DFT results

## L12 Fe3Pt (space group Pm-3m)
PET-OMat-S (machine-learned potential) results
formation enthalpy: -0.1 eV atom⁻¹